DFT results

r²SCAN gives Ca2PtSi2 (C2/m, No. 12) a formation enthalpy of -0.85 eV atom⁻¹.
r²SCAN predicts that Ti5Fe4Al (P4/mmm, No. 123) has a formation enthalpy of -0.25 eV atom⁻¹.